According to r2SCAN meta-GGA, a tin dopant on a titanium site in orthorhombic perovskite barium titanate (substitution level 1/8) has a unit cell dimension a of 3.989 angstrom, a length of lattice vector b of 5.726 angstrom, a c of 5.747 angstrom, a mean dopant–neighbour distance over the 6 closest atoms of 2.075 angstrom and a change in average atomic volume of 0.797 %.
At the r2SCAN meta-GGA level, monoclinic hafnium zirconium tantalum telluride HfZrTaTe₆ (space group No. 8) shows a calculated bandgap energy of 0.0 eV.
At the MACE-MPA-0 (machine-learned potential) level, tetragonal lanthanum copper tin antimonide LaCu₂SnSb (space group No. 129) shows a formation enthalpy of -0.5 eV/atom.
According to MS0, Sn2HgBi2 (space group P4/mbm) (remark: doubtful) has a density of electronic states g(E) within roughly 0.2 eV on either side of the Fermi level of 0.465 states/eV per atom.
At the HISS level, a thin film exposing the (100) face of francium tin iodide Fr₂SnI₄ (~12 Å thick, indexed on the ordered crystal's axes, outermost I replaced by Cl) shows a calculated minimum vertical band gap of 2.379 eV.
At the DFT (PBEsol) level, Pb substituting for In in Zn2In3AlO8 (space group R-3m) (1 in 6) shows a substitution energy of 2.7 eV.
At the r2SCAN meta-GGA level, monoclinic La₂Pd₅PtGa intermetallic (space group No. 8) shows a mean interatomic distance between platinum and its 10 nearest neighbouring atoms of 2.849 angstrom and a mean interatomic distance between palladium and its 10 nearest neighbouring atoms of 2.889 angstrom.
According to r2SCAN+D3(BJ), RuIrO4 (space group I41md) has a density of electronic states g(E) within roughly 0.4 eV on either side of the Fermi level of 0.453 states/eV per atom.